Calculations on an In atom (bonded to 6 O at 2.07 to 2.42 Å) in amorphous oxide of In and Ga in the atomic ratio 1:5 (defect-free, quenched sample 6) with r2SCAN with semicore states (remark: such values missed their lab check, which had only other elements; a learned potential made the glass) yield a quadrupole coupling C_Q of ¹¹⁵In of 294 MHz.
With DD-PBE0 on HSE06 geometries, we obtain for a complex of Ga on the As site and a Si-on-As substitution (Ga(As)–Si(As)) in GaAs (charge +1, spin 1, about Cs symmetry, nucleus: Ga with 3 Ga at 2.55 to 2.59 Å, part of the defect and with the most spin) (remark: the ground state is unsure) a net spin on the atom (in its Voronoi cell) of 0.467 electrons.
Calculations on the elementary step CNH2* → CNH* + H* on the Al/Cu-terminated η2-CuAl(001) surface, with cell axes ordered b < c < a with r2SCAN+rVV10//rev-vdW-DF2 (remark: not checked against measurements) yield a reaction energy (each species adsorbed separately) of 0.12 eV.
With r2SCAN+rVV10, we obtain for hydroxylated m-ZrO2(001) (7.5 bridging OH nm⁻²) after exchange of 0.9 OH nm⁻² for Cl (1.07 nm² cell) a shift of the vacuum level from the unmodified surface (against the potential deep in the slab) of 0.33 eV.
Calculations on one impact of a neutral 25 eV Ar atom on hydroxylated monoclinic HfO2(-111), with 2.3 terminal OH and 2.3 bridging OH per nm², after adding 6.1 HF per nm² (incident along the normal, aimed at a point 0.1 Å from the highest Hf atom, on a line that passes 1.56 Å from H 0.9 Å above the top and 1.62 Å from H 0.8 Å above the top, slab at 0 K) with r2SCAN molecular dynamics (remark: not checked against measurements; one trajectory, not a mean) yield an exit angle of the HF ejected from the front (from the normal) of 22 degrees, an exit angle of the reflected Ar (from the normal) of 47 degrees and a scattering angle of the reflected Ar (from its incident direction) of 133 degrees.
Calculations on a Be-on-Ta substitution (Be(Ta)) in Ta4N3 (I4/mmm) (vacancy-ordered rock-salt structure, the lowest of the inequivalent sites) with optB86b-vdW on r2SCAN geometries (remark: not checked against measurements) yield a solution energy (against bulk Be and bulk Ta) of 1.36 eV.
Calculations on ReF6 + HCOOH → Re(HCOO)F5 + HF (gas-phase protonolysis) with CCSD(T)//ωB97X-D3(BJ) (remark: the same calculation in ωB97M-V missed its lab check on transition metals' reaction enthalpies; strong spin-orbit coupling is left out) yield a reaction enthalpy at 298 K of 7.2 kJ/mol.
Calculations on an O vacancy (charge 0; 3.4 Å into the amorphous SiO2 from the interface at the C face (000-1) of 4H-SiC; nearest its centre are Si at 1.2 Å, Si at 1.4 Å and O at 2.2 Å) in a stack of nitrided SiO2 on the (0001) and (000-1) faces of 4H-SiC with PBEsol on HSE06 geometries (remark: atoms' shifts narrowly missed their lab check; one small model of the interface) yield an initial-state O 1s binding-energy shift caused by the defect (one atom 2.5 Å from the defect's centre, the higher in value of 2 sorts there) of 0.03 eV, an initial-state O 1s binding-energy shift caused by the defect (one atom 2.6 Å from the defect's centre) of -0.04 eV, an initial-state O 1s binding-energy shift caused by the defect (one atom 3.2 Å from the defect's centre) of 0.07 eV, an initial-state O 1s binding-energy shift caused by the defect (one atom 3.3 Å from the defect's centre) of 0.00 eV, an initial-state Si 2p binding-energy shift caused by the defect (one atom 3.3 Å from the defect's centre) of 0.06 eV and an initial-state Si 2p binding-energy shift caused by the defect (one atom 3.4 Å from the defect's centre) of 0.02 eV.
Calculations on a surface Ru atom (bonded to 9 Ru, and to O of the adsorbate; 1.1 Å below the adsorbate-free surface's top heavy atom; one of 2 alike) beside intact adsorbed Hf(OtBu)4 on Ru(0001), with a quarter layer of O in hcp hollows (2×2) (coverage 0.57 per nm²) with r2SCAN ΔSCF on r2SCAN+rVV10 geometries (remark: its lab check passed, but had no case like this; a bond of the surface opens) yield a core-level Ru 3d5/2 binding energy (from the Fermi level, calibrated to one measured line) of 279.63 eV, a core-level Ru 3d5/2 binding-energy shift (relative to the substrate's own line) of -0.36 eV, an initial-state part of the Ru 3d5/2 shift (relative to the substrate's own line) of -0.28 eV and a final-state (screening) part of the Ru 3d5/2 shift (relative to the substrate's own line) of -0.08 eV.
Calculations on Ga on In's site next to W on In's site in bixbyite In2O3 (Ia-3) (charge +3, on the In site with 6 O at 2.13 to 2.23 Å, atom: W with 6 O at 1.85 to 2.11 Å, part of the defect) with HSE06 ΔSCF on r2SCAN geometries (remark: such values missed their lab check, which had only other elements) yield a core-level W 4f binding-energy shift (relative to W on In's site at charge +3) of -0.12 eV.
Calculations on Cl atom transfer from adsorbed SiBrCl to the Si-terminated Mo5Si3(110) surface, leaving SiBr* with harmonic transition-state theory on rev-vdW-DF2 (remark: this method missed its lab check on barriers) yield a log10 of the forward rate constant in s⁻¹ (200 °C) of 4.5, a log10 of the forward rate constant in s⁻¹ (300 °C) of 5.9, a log10 of the forward rate constant in s⁻¹ (400 °C) of 6.9 and a log10 of the backward rate constant in s⁻¹ (300 °C, per site at unit coverages) of 3.1.
Calculations on a free-standing 2.95 nm thick (001) film of NbAs (I41md) (20 atomic layers, unlike faces with the top one Nb-terminated, with 8.3 N atoms/nm² adsorbed in an ordered layer on the top face) with PBEsol on rescaled r2SCAN geometries (remark: this method missed its lab check on elements' work functions) yield a work function (mean of the top and bottom faces) of 5.86 eV.
With r2SCAN+rVV10, we obtain for GaN(0001) with a mixed termination of 75% Ga–OH and 25% Ga–H2O, after Br replaces 8.6 × 10¹⁴ OH per cm² (1.05 nm² cell) (remark: a rebuilt layer, which a real surface needn't reach; the polar slab has an unscreened field; the starting surface has a lower form) a highest occupied level of the slab's upper half (relative to vacuum) of -6.75 eV and a lowest unoccupied level of the slab's upper half (relative to vacuum) of -3.92 eV.
With ωB97X-D3(BJ), we obtain for the activated complex of the gas-phase reaction in which Si2Cl6 silylates SiH2I2 to yield SiHI2SiCl3 and SiHCl3 (singlet path) a magnitude of the imaginary frequency of 207 cm-1, a Si-Si distance (additional bond between the two reactants) of 2.61 Å, a Si-Si Mayer bond order (additional bond between the two reactants) of 0.37 and a total Hirshfeld charge on the first reactant's atoms of 0.09 e.
With dielectric-dependent range-separated hybrid r2SCAN, we obtain for Ga_Mo in free-standing monolayer 2H-MoTe2 a most stable charge with Fermi level in mid gap of 0.00 e, a highest stable charge of 1 e and a lowest stable charge of -2 e.
Calculations on a complex of substitutional Ga and substitutional S (Ga(Si)–S(Si)) in Si (charge 0, spin 1/2, about C3v symmetry, nucleus: Si with 4 Si at 2.36 to 2.37 Å, 5.88 Å from the atom with the most spin, mean of 6 alike) with HSE (remark: probably depends on the cell's size; the isotropic part lacks core polarization) yield an isotropic ²⁹Si hyperfine coupling a of -19.0 MHz and an axial ²⁹Si hyperfine coupling b (A∥ = a + 2b) of -0.52 MHz.